Computed values

crystal & space group & system & method & result \\
\hline
CaCdMo$_{2}$O$_{8}$ & #82 & - & DFT-r2SCAN & strong-absorption onset (α = 10 μm⁻¹) 4.081 eV; 589 nm reflectivity 15.82 %; refractive index at a wavelength of 589 nm 2.321; 589 nm extinction coefficient 0.000; refractive index at a wavelength of 193 nm 2.261; 193 nm extinction coefficient 0.694 \\
CaSc2O4 & Pnma & +5.4% shear strain between [100] and [010] & DFT-PBEsol & calculated direct band gap 3.445 eV \\
CB$_{4}$Cl$_{6}$O & #160 & at 2 GPa & DFT (LDA) & calculated direct band gap 3.735 eV \\
CrAg$_{3}$ & #221 & - & r²SCAN+SOC & net spin moment 1.16 μB per atom \\